Computed values

Cu2 Hf1 Zn1 (space group P4/mmm), lattice parameters set to TiCu2Zn values
functional: r2SCAN meta-GGA
average nearest-neighbor distance: 2.536 angstrom
average Hf-site bond length (12 nearest neighbors): 2.770 angstrom

Pb2 S1 Sn1 Sr1 Te3 (space group Pm), lattice parameters set to CaPb2SnTe3S values
functional: r2SCAN meta-GGA
average nearest-neighbor distance: 3.020 angstrom
average Sr-site bond length (6 nearest neighbors): 3.204 angstrom

C2 Si7 Sn1 (space group Cm), ε_biax = +1.6% in the (001) plane, all other strains zero
functional: r2SCAN meta-GGA
average nearest-neighbor distance: 2.136 angstrom
shortest center-to-vertex distance in the Si coordination polyhedron: 1.918 angstrom
longest Si–neighbour distance in the first coordination sphere: 2.556 angstrom

DyInCu3Au (space group Cm), on the lattice of DyAgCu3Au
functional: GGA-PBEsol
average nearest-neighbor distance: 2.676 angstrom
average In-site bond length (16 nearest neighbors): 3.026 angstrom

Al2 Ni3 Pd1 Ta2 (space group P3m1), lattice parameters set to Zr2PdNi3Al2 values
functional: r2SCAN meta-GGA
average nearest-neighbor distance: 2.524 angstrom
average Ta-site bond length (14 nearest neighbors): 2.918 angstrom

Sn2S3Se (space group P-1), -3.6% biaxial strain in the (001) plane, other dimensions held
functional: r2SCAN+D3(BJ)
average nearest-neighbor distance: 2.557 angstrom
shortest center-to-vertex distance in the Se coordination polyhedron: 2.646 angstrom
longest Se–neighbour distance in the first coordination sphere: 2.679 angstrom

Cu1 Li2 P1 S4 (space group Pc), lattice parameters set to Li2CuSbS4 values
functional: r2SCAN meta-GGA
average nearest-neighbor distance: 2.223 angstrom
average P-site bond length (4 nearest neighbors): 2.082 angstrom

Mg6 Pt5 Rh1 (space group Cmmm), -4.5% axial strain along [010] at fixed cross-section
functional: r2SCAN meta-GGA
average nearest-neighbor distance: 2.619 angstrom
shortest center-to-vertex distance in the Mg coordination polyhedron: 2.609 angstrom
longest Mg–neighbour distance in the first coordination sphere: 3.300 angstrom